Calculated properties

[DFT-PBEsol] orthorhombic Mg2SiTe2Se2 (space group Fmm2, orthorhombic): arithmetic mean of the Voigt and Reuss shear moduli = 9.85 GPa, VRH Young's modulus = 26.19 GPa, highest Γ-point phonon frequency of the simulation cell = 411.3 cm^-1, mixing energy relative to Mg2SiSe4 and Mg2SiTe4 in the I-42m structure = 6.495 meV/atom, VRH Poisson's ratio = 0.330, polycrystalline longitudinal sound velocity = 3.155 km s⁻¹
[LDA (VWN)] hexagonal Sc2GeN (space group P6_3/mmc, hexagonal): electronic DOS in a window of about ±0.2 eV centered on the Fermi energy = 0.299 states/eV per atom